DFT results

## orthorhombic Li2PbZrSe4 [Pmm2]
DFT (PBE) results
enthalpy of formation: -1.06 eV per atom